* TiSn₂S₆ (C2/m): PET-MAD-S 1.6+D3(BJ) (machine-learned potential) (remark: without LO-TO splitting) highest zone-center phonon 367 cm-1
* Hf5C2N3 (R-3m): PBE (remark: without LO-TO splitting) highest zone-center phonon 617 cm-1
* W₃Ge₂Si₄ (Fmm2): PET-OMAD-S (machine-learned potential) (remark: without LO-TO splitting) highest zone-center phonon 397 cm-1
* CoCuSbAs (P3m1): PBEsol (remark: without LO-TO splitting) highest zone-center phonon 259 cm-1
* CdMnTe₂ (Pmn2₁): PBE (remark: not the ground state; without LO-TO splitting) highest zone-center phonon 183 cm-1
* In₂SeS (P-3m1): PBE+D3(BJ) (remark: without LO-TO splitting) highest zone-center phonon 275 cm-1
* Hf₂N₂S (P6₃/mmc): SevenNet-l3i5 (machine-learned potential) (remark: without LO-TO splitting) highest zone-center phonon 634 cm-1
* Ta₂W₂Mo (I4mm): PET-MAD-S 1.6 (machine-learned potential) (remark: without LO-TO splitting) highest zone-center phonon 213 cm-1
* W₂MoS₃Se₃ (Cm): PET-OMat-S+D3(BJ) (machine-learned potential) (remark: without LO-TO splitting) highest zone-center phonon 427 cm-1
* NaYAgIn (P4mm): PET-OMat-S (machine-learned potential) (remark: without LO-TO splitting) highest zone-center phonon 157 cm-1
* Sc₂InAlN₄ (C2/m): PET-OMAD-S (machine-learned potential) (remark: without LO-TO splitting) highest zone-center phonon 648 cm-1
* VNbO₄ (Imm2): MACE-MPA-0 (machine-learned potential) (remark: without LO-TO splitting) highest zone-center phonon 867 cm-1
* Nb2AsP (Cm): PET-OMat-S (machine-learned potential) (remark: without LO-TO splitting) highest zone-center phonon 384 cm-1
* Cs₂Au₂Br₃Cl₃ (Fmm2): PET-OMAD-S (machine-learned potential) (remark: without LO-TO splitting) highest zone-center phonon 319 cm-1
* Li4AlTaO6 (Amm2): PBEsol (remark: without LO-TO splitting) highest zone-center phonon 835 cm-1
* Pt₂CuAl₆ (P-3m1): PET-MAD-S 1.6 (machine-learned potential) (remark: without LO-TO splitting) highest zone-center phonon 291 cm-1